Calculated properties

* WSeTe, two-dimensional crystal, 180°-twisted bilayer, Te-on-W stacking: HSE06@PBE computed smallest direct gap 1.560 eV
* tungsten disulphide, two-dimensional crystal, bilayer, 0° twist, S atop S: GLLB-SC computed smallest direct gap 2.513 eV
* indium(II) sulfide, two-dimensional crystal, bilayer, 180° twist, S above a hollow site: HSE03 computed smallest direct gap 2.072 eV
* tin(IV) selenide, two-dimensional crystal, 2L, θ = 180°, Se atop Se: DFT-LDA computed smallest direct gap 0.886 eV
* platinum(IV) sulfide, two-dimensional crystal: MS2 computed smallest direct gap 2.218 eV
* MoTe2, sheet, two layers, turned 180°, Te over a hollow: DFT-LDA computed smallest direct gap 1.072 eV
* Al2SeS, two-dimensional crystal, bilayer, parallel stacking, Se over Al: revPBE+D3(BJ) computed smallest direct gap 2.600 eV
* BiSbTe3, two-dimensional crystal: PBE+D3(BJ) computed smallest direct gap 1.073 eV